Calculated properties

Calculations on Mg₂Ga₂PN (Imma) with PBEsol yield a volume per atom of 16.2 Å³ per atom.